Simulation summary

We ran RPBE ΔSCF on r²SCAN+rVV10 geometries on a surface Ru atom (bonded to 9 Ru, and to C of the adsorbate; level with the adsorbate-free surface's top heavy atom) beside the adsorbed product of the step Ru(EtCp)2 → Ru(EtCp)* + EtCp* on adsorbate-free Ru (0001) facet (coverage 0.99 per nm²) (remark: its lab check passed, but had no case like this; the product may have lower forms) and found that its binding energy of the Ru 3d5/2 photoemission line (zero at the Fermi level, calibrated using one measured line) is 279.74 eV and its Ru 3d5/2 binding energy shift relative to the substrate peak is -0.26 eV.